formula	space group	system	method	remark	result
ordered Cs0.5K2.5Sb	P3m1	-	PBEsol	-	electron effective mass 0.12 m_0
LiCrTe2	P-3m1	parallel spin configuration	PBEsol	-	magnetization M 0.75 Bohr magnetons per atom
YSeF (yttrium fluoroselenide)	P63/mmc	-	r2SCAN	-	calculated Eg^dir 3.067 eV
Li2Si3O7 (lithium trisilicate)	Pbcm	+1.6% axial strain along [100] at fixed cross-section	PET-OMat-S (machine-learned potential)	-	strain energy per atom 1.033 meV per atom; uniaxial stress (tension positive) 1.656 GPa
ordered Zr0.8Ti0.2Mg	P4/mmm	(001) in-plane biaxial strain of +1%	PET-OMAD-S (machine-learned potential)	-	strain energy per atom 0.424 meV per atom; average in-plane normal stress (+ tensile, − compressive) 0.347 GPa
Ti2CuAl3	P63/mmc	-	PET-OMat-S (machine-learned potential)	-	volume 15.3 Å³/atom
ordered ZnHf0.5Zr0.5N2	P2/m	-	PBEsol	-	ΔHf -0.94 eV per atom
La2Nb2SiO9	C2/m	-	r2SCAN	-	volumetric mass density 5.792 g/cm3; avg. NN distance rNN 1.894 Å; lattice parameter a 17.07 Å; b 5.750 Å; lattice parameter c 7.982 Å; conventional unit cell angle β 111.5 degrees
Li2Se	Pn-3m	-	PBEsol	doubtful: the cell is unstable against strain in DFT	C11 16.53 GPa; C12 21.71 GPa; C44 4.03 GPa
La2O2Cl5	Cmmm	-	r2SCAN+SOC	-	density of states N(E) averaged over approximately EF ± 0.2 eV 0.239 states/eV per atom
RuRh	Pmma	-	r2SCAN	-	density of states N(E) averaged over approximately EF ± 0.2 eV 1.098 states/eV per atom; average Fermi velocity 4.133 10⁵ m/s
AgCdAlTe3	Cm	(001) in-plane biaxial strain of +0.8%	evGW@r2SCAN	-	calculated Eg^dir 1.613 eV
MgB2O4 (magnesium metaborate)	I4/m	-	PBEsol	doubtful	hole effective mass (harmonic mean over directions) 4.733 m_0
Ta3Co7RuAl	P3m1	-	r2SCAN	-	density of states N(E) averaged over approximately EF ± 0.4 eV 1.063 states/eV per atom; DOS spin polarization near EF -22.72 %; highest spin moment of any atom 1.738 μB
Ni2AgIn4	R-3m	-	LDA	-	ΔHf -0.02 eV per atom
Mg3RuPd2Si3	P-62m	-	PET-OMAD-S (machine-learned potential)	-	ΔHf -0.55 eV per atom
Fe5Ge	P-3m1	(11-20) in-plane biaxial strain of +0.5%	PBEsol+DMFT	-	largest local d moment surviving at long times in the paramagnet 2.267 μB; largest instantaneous d-shell magnetic moment 2.569 μB
Hg3WN4	I-42m	under uniaxial strain of -2% in the [001] direction	r2SCAN	-	lattice parameter a 5.135 Å; lattice parameter c 9.782 Å; volumetric mass density 10.84 g/cm3; avg. NN distance rNN 2.042 Å; distance from nitrogen to the closest atom in its first coordination shell 1.881 Å; ⟨ε⊥⟩ 0.816 %
TiRuSi	Pnma	under uniaxial strain of +2% in the [010] direction	AM05	doubtful: the average over energy may be far from the value at the Fermi level itself, and can even change the other way	density of states N(E) averaged over approximately EF ± 0.4 eV 0.557 states/eV per atom
Pd10CdGaAs2	Pmmm	+1% biaxial strain in the (100) plane, other dimensions held	r2SCAN	-	avg. NN distance rNN 2.584 Å; distance from cadmium to the closest atom in its first coordination shell 2.841 Å; distance from Cd to its farthest first-shell neighbor 2.913 Å
Mn2AlGaN	P4/mmm	-	r2SCAN-L	-	density of states N(E) averaged over approximately EF ± 0.2 eV 0.536 states/eV per atom; DOS spin polarization near EF -22.17 %; highest spin moment of any atom 2.626 μB
V2Cu3Ni3	Pmmm	-	r2SCAN	-	density of states N(E) averaged over approximately EF ± 0.2 eV 0.833 states/eV per atom; DOS spin polarization near EF 83.15 %; highest spin moment of any atom 1.690 μB
ordered In0.125Ga0.625Al0.25P0.25As0.75	Fmm2	(001) in-plane biaxial strain of -1.5%	PET-OMat-S (machine-learned potential)	-	strain energy per atom 3.313 meV per atom; average in-plane normal stress (+ tensile, − compressive) -1.550 GPa
Pb2Cd3SeTe4	Cm	-	v2-sregTM	-	electron effective mass 0.61 m_0